First-principles data

hexagonal dicobalt germanide (P6₃/mmc) | PBEsol+DMFT at 600 K with a fixed double counting, paramagnetic | paramagnet's gap by DMFT 0.0 eV | mass enhancement by DMFT 1.72 | electronic heat capacity coefficient γ by DMFT, per formula unit 15.3 mJ/(mol K²) | largest instantaneous local moment along one axis by DMFT 1.49 μB | paramagnet's largest lasting local moment along one axis by DMFT 0.50 μB; vs expt.: band gap = 0 eV (hexagonal, metallic, no gap)
Fe₂₃Mg₆ (Fm-3m) | DFT-r2SCAN | energy of formation 0.10 eV/atom
CaLaO₄ (Cm) | DFT-HSE06 | theoretical band gap 1.57 eV
Mo₂MgO₄ (Fd-3m), start: r²SCAN+U | G₀W₀@r2SCAN+U | band gap by G0W0 from r2SCAN+U 3.29 eV | least direct gap within one spin by G0W0 from r2SCAN+U 3.29 eV | splitting of the conduction edge between the spins by G0W0 from r2SCAN+U 0.00 eV | splitting of the valence edge between the spins by G0W0 from r2SCAN+U 0.00 eV
V₃HfO₉ (Cc) | r2SCAN+U | volume 16.8 Å³/atom
BaKBO₃ (C2/m) | r2SCAN+rVV10 | volume 15.2 Å³/atom
Cd2ZnS3 (Imm2) | DFT-r2SCAN | theoretical band gap 1.74 eV
SrCuBi (P63/mmc), (11-24) surface | DFT-r2SCAN | ionization energy 3.55 eV
Ni₅ThP₂ (Immm) | DFT-PBEsol | shear modulus 73 GPa | Young's modulus 195 GPa
Al₂V₅C₃ (R-3m) | r2SCAN+DMFT at 600 K with a fixed double counting, paramagnetic | paramagnet's gap by DMFT 0.0 eV | mass enhancement by DMFT 1.19 | electronic heat capacity coefficient γ by DMFT, per formula unit 14.1 mJ/(mol K²) | largest instantaneous local moment along one axis by DMFT 1.77 μB | paramagnet's largest lasting local moment along one axis by DMFT 0.12 μB
NbV2O6 (Amm2) | r2SCAN+U | largest atomic moment 1.41 μB | magnetisation 0.36 T | lead of parallel spins over the best other order 2 meV per magnetic atom
SrSn3Te4 (R-3m) | r2SCAN+rVV10 | shear modulus 28 GPa | Young's modulus 68 GPa
Au₂Nb₃ (I4/mmm) | DFT-r2SCAN | bulk modulus 187 GPa
InAl4Sb5 (I-4), light: sun, lifetime: 1, gap: HSE06, bands: semilocal | a photovoltaic cell's simulation (drift-diffusion, with HSE06's gap and AMSET on r2SCAN's bands) | cell efficiency in sunlight 13.0 % | open-circuit voltage in sunlight 0.80 V | short-circuit current per watt in sunlight 207 mA/W | fill factor in sunlight 79 %
As₂TeS₂ (C2/m) | r2SCAN+rVV10, harmonic | lowest optical phonon at Γ (negative if imaginary) by r2SCAN -65 cm⁻¹ | highest phonon at Γ without the LO shift by r2SCAN 331 cm⁻¹ | lowest phonon among the waves that double the cell (negative if imaginary) by r2SCAN -74 cm⁻¹ | most imaginary phonon (negative, or 0 if there is none) by r2SCAN -74 cm⁻¹ | top of the phonon spectrum by r2SCAN 341 cm⁻¹
epsilon-Cu3Sb (Pmmn) | DFT-r2SCAN | energy of formation 0.10 eV/atom; vs expt.: Cu3Sb (phase not stated): formation enthalpy = -2.5 kcal/mol, or -0.0271 eV/atom (298 K)
MoVZr (Imma) | DFT-r2SCAN | largest atomic moment 0.58 μB | magnetisation 0.00 T | size of the spin polarisation at Fermi level 0.00 % | lead of parallel spins over the best other order -5 meV per magnetic atom
antifluorite magnesium germanide (Fm-3m) | AMSET (on r2SCAN's bands) | mobility of electrons in the cell 320.7 cm²/(V s) | mobility of holes in the cell 132.9 cm²/(V s)
C₆H₁₄N₄ (C2/c) | r2SCAN+rVV10 | net moment 0.00 μB/atom
Nb₂ZrC₂ (C2/c) | DFT-r2SCAN | volume 13.9 Å³/atom
LiFe8O12 (P1) | r2SCAN+U | net moment 0.48 μB/atom
PtFeMg₂O₆ (10-14) surface (R3) | DFT-r2SCAN | surface energy 1.30 J/m2
InScTe₃ (Cmc2₁) | r2SCAN+rVV10 | density 5.46 g/cm³ | energy above competing phases 18 meV/atom | cohesive energy 3.79 eV/atom
MnPd3Zn12 (P4/mmm) | DFT-r2SCAN | energy of formation -0.29 eV/atom